F₂Ge [P2₁2₁2₁] / r2SCAN+rVV10 / hole polaron level above the VBM: 3.02 eV / self-trapped hole (STH) binding energy: 1.245 eV
CO2 [R-3c] / r2SCAN+rVV10 / G: 5 GPa / tensile modulus: 12 GPa; vs experimental value: CO2 (solid, Pa-3): Young's modulus = 13.12 GPa (80 K)